Compound; Space group; Theory; Shear modulus (Hill average) [GPa]; Young's modulus (Hill average) [GPa]; Poisson's ratio (Hill average); Longitudinal speed of sound in a polycrystal [km/s]; Transverse speed of sound in a polycrystal [km/s]
BaMoO4; Cmcm; DFT-PBEsol; 13.55; 36.54; 0.348; 3.630; 1.752